{"compound": "amorphous HfO2 with 6.7 OH groups/nm²", "system": "Si atom (bonded to C and 3 Cl, and to O of the surface) of intact adsorbed SiMeCl3, surface concentration Γ = 0.84 nm⁻²", "method": "HSE06 ΔSCF on r2SCAN+rVV10 geometries", "remark": "its lab check passed, but had no case like this; one small patch, and a learned potential made the glass; at best metastable, as a reacted form is lower; a bond of the surface opens", "core-level Si 2p3/2 binding energy (from the vacuum level of the adsorbate-free surface, calibrated to one measured line) [eV]": 107.31}
{"compound": "baddeleyite (zirconia)", "system": "F replacing O neighboring the F interstitial (F_O–F_i), charge -1, spin 1/2, on the O site with 3 Zr at a mean 2.09 Å, about C1 symmetry, nucleus: F with 3 Zr at 2.19 to 2.34 Å, 1 F at 2.27 Å and 1 O at 2.39 Å, part of the defect, 2.31 Å from the atom with the most spin", "method": "r2SCAN on HSE06 geometries", "remark": "in a test radical the isotropic part was over 25% off the all-electron value", "isotropic ¹⁹F hyperfine coupling a [MHz]": 17.1, "axial ¹⁹F hyperfine coupling b (A∥ = a + 2b) [MHz]": 11.4}
{"compound": "amorphous In-Zn-O with In:Zn = 1:2", "system": "O atom (bonded to 2 In and 2 Zn at 1.94 to 2.24 Å), quenched, defect-free, sample ID 5", "method": "r2SCAN with semicore states", "remark": "such values missed their lab check; a learned potential made the glass", "quadrupole coupling C_Q of ¹⁷O [MHz]": 1.74}
{"compound": "amorphous In-Ga-Zn oxide (In:Ga:Zn = 3:1:2)", "system": "O atom (bonded to 2 In and 2 Zn; 3.01 Å from the defect) at an O vacancy holding one H (charge +1; as H on metal; the missing O was bonded to 3 In and 1 Ga; nearest metals Ga at 1.9 Å, In at 2.2 Å, In at 2.3 Å, In at 2.7 Å and Zn at 3.0 Å)", "method": "r²SCAN", "remark": "not checked against measurements; a learned potential made the glass; without the cell's charged background, about 0.2 eV higher per unit of positive charge; with the core hole its sign may differ", "initial-state O 1s binding-energy shift (relative to its element's mean in the defect-free film) [eV]": -0.44, "initial-state O 1s binding-energy shift (relative to the same atom without the defect) [eV]": 0.04}
{"compound": "Mo3Al", "space_group": "Pm-3n", "system": "Mn on Mo's site", "method": "PBEsol on r2SCAN geometries", "remark": "not checked against measurements", "solution energy (against bulk Mn and bulk Mo) [eV]": 0.61}
{"compound": "vacant Al site near the interface of SiO2 on both polar faces of Al0.25Ga0.75N", "system": "depth 1.4 Å in Al0.25Ga0.75N, interface 2 = N-polar (000-1) Al0.25Ga0.75N meeting SiO2, 4 N nearest neighbours", "method": "HSE06", "remark": "one site in one model; this method missed its lab check", "transition level above valence band of amorphous SiO2 (-2/-3) [eV]": 3.88, "transition level below conduction band of amorphous SiO2 (-2/-3) [eV]": 3.60}
{"compound": "initially bare InP(110), after adsorbing 4.1 N per nm²", "system": "reaction N(g) → N(surface), 1.47 nm² cell", "method": "rev-vdW-DF2//r2SCAN+rVV10", "remark": "r2SCAN+rVV10 missed its lab check on metals; a rebuilt layer, which a real surface needn't reach", "mean reaction energy (from zero up to this coverage) [eV]": -5.05}
{"compound": "Q³ α-cristobalite SiO2(101) surface (4.9 SiOH nm⁻²)", "system": "band of the O-H stretch of weakly hydrogen-bonded OH bonded to Si (the higher in wavenumber of 2 such; one mode per cell) at the reacting site after the step O-H* + MoCl5 → O-MoCl4* + HCl, 1.6 nm² supercell", "method": "rev-vdW-DF2", "remark": "not checked against measurements; the product may have lower forms", "infrared intensity (per cell, field normal to the surface) [km/mol]": 5.0}
{"compound": "bare amorphous Al2O3", "system": "Cl atom (bonded to Al, and to Al of the surface; Cl-Al 2.61 Å, Cl-surface Al 2.18 Å) of intact adsorbed AlCl3, coverage 0.90 per nm²", "method": "HSE06 ΔSCF on r2SCAN+rVV10 geometries", "remark": "not checked against measurements; one small patch, and a learned potential made the glass; partly dissociated, with a bond stretched by over 18%; a bond of the surface opens", "core-level Cl 2p3/2 binding-energy shift (relative to Cl bonded to Al in gaseous AlCl3) [eV]": -0.93}
{"compound": "t-ZrO2 (101) slab in vacuum (P42/nmc, 6 cation layers)", "system": "1 La on Zr sites and 1 F on O sites per 45 Å² cell, second cation layer from the surface, unterminated, Miller indices referred to a 3.6 × 3.6 × 5.2 Å cell", "method": "r2SCAN+rVV10", "remark": "this method missed its lab check", "segregation energy from the film's middle (negative if favorable) [eV per La]": -0.344}
{"compound": "Al,Ta-codoped polar orthorhombic ZrO2 (Pca2₁) with 6.25% Al and 6.25% Ta on the cation sites", "system": "biaxially strained (-2%) (001) film, single Zr28Al2Ta2O64 SQS, coherent polarization reversal, O-crossing path through Pbcm (cation planes traversed)", "method": "r²SCAN", "remark": "not checked against measurements", "switching barrier [meV per formula unit]": 119.9, "energy of the reversed state relative to the start, with the dopants left in place [meV per formula unit]": 1.2, "spontaneous polarization (half the charge switched along c) [μC/cm²]": 71.2}
{"compound": "cubic In2O3 (space group Ia-3) in which Se replaces 1.04% of the O atoms (4.8×10²⁰ cm⁻³)", "system": "periodic charge-neutral doping, pristine r2SCAN lattice constants, SOC not included", "method": "TASK on r2SCAN geometries", "remark": "not checked against measurements", "shift of the valence band edge on doping (aligned at the host's cores) [eV]": -0.009, "spectral weight kept by the valence band edge [%]": 94, "share of the valence band edge on Se [%]": 0.3, "shift of the conduction band edge on doping (aligned at the host's cores) [eV]": 0.036, "spectral weight kept by the conduction band edge [%]": 98, "share of the conduction band edge on Se [%]": 0.6}